We ran r2SCAN+D4 on monoclinic Cd5S4Se4Zn3 (space group #8) (remark: doubtful: it includes the strain energy of another functional's geometry) and found that its formation enthalpy is -0.79 eV atom⁻¹.

When the (001) surface of ThGeO4 (space group I41/a) (11.5 Å film) is calculated with DFT-LDA (remark: doubtful: it includes the strain energy of another functional's geometry), the specific surface energy is 1.22 J/m2.

When the (010) surface of TiAl2 (space group Cmmm) (18.1 Å film) is calculated with EAM (force field), the specific surface energy is 1.09 J/m2.

We ran DFT (PBE) on P replacing C in rhombohedral CHfNZr (space group #160) (1 in 7) and found that its energy of substitution is 1.18 eV.

We ran SevenNet-l3i5 (machine-learned potential) on monoclinic FeNbTe3 (space group #11) (remark: doubtful: it includes the strain energy of another functional's geometry) and found that its formation enthalpy is -0.30 eV atom⁻¹.

When the (001) face of orthorhombic CsI3 (cesium triiodide) (space group #62) (10.5 Å film) is calculated with DFT (PBEsol), the VBM depth below vacuum is 5.96 eV.

We ran r2SCAN meta-GGA on TiGeSi2O8 (space group C2) and found that its mean high-frequency relative permittivity is 2.567 and its n_avg (long-wavelength limit, mean over directions) is 1.602.

When LaYTa2O8 (space group P2) is calculated with HSE06@PBE, the calculated maximum gap around the Fermi energy is 5.871 eV and the calculated HOMO-LUMO energy gap ΔEHL is 5.871 eV.

When monoclinic S4Se2W3 (space group #8) is calculated with rev-vdW-DF2 (remark: doubtful), the electron effective mass is 0.53 m₀.

When P substituting for C in a sheet of C (1 in 32) is calculated with HSE06 hybrid DFT, the calculated HOMO-LUMO energy gap ΔEHL is 0.780 eV, the cell spin magnetic moment is 1 Bohr magnetons and the largest local magnetic moment (spin contribution) is 0.109 Bohr magnetons.

We ran HSE06 hybrid DFT on trigonal AsIn2Sb(11-20) (space group #156) (8.9 Å film) and found that its EA is 3.69 eV.

We ran HSE06 hybrid DFT on β-cuprous chloride(11-20) (7.4 Å film) and found that its calculated band gap is 3.02 eV. As measured, bulk CuCl (phase not stated) has a band gap of 3.4 eV (4.2 K, direct).

When a neutral vacant O site (site 1 of 8) in triclinic Hf3O8Zr (space group #1) (24-atom cell) is calculated with HSE06@PBE, the calculated maximum gap around the Fermi energy is 3.214 eV and the calculated HOMO-LUMO energy gap ΔEHL is 2.135 eV.

When the (11-20) surface of TlAlPAs (space group P3m1) (6.2 Å film) is calculated with MACE-MPA-0 (machine-learned potential), the specific surface energy is 0.48 J/m2.

We ran r2SCAN meta-GGA on the (010) face of orthorhombic Ta2O5 (tantalum(V) oxide) (space group #65) (13.0 Å film) and found that its VBM depth below vacuum is 5.87 eV.

When the (110) surface of Ti3Nb2N5 (space group I4/mmm) (8.6 Å film) is calculated with DFT (PBEsol), the average distance from each atom to its closest neighbor is 2.065 Å, the slab thickness between the outermost nuclei is 6.930 Å and the minimum distance between any two atoms is 1.955 Å.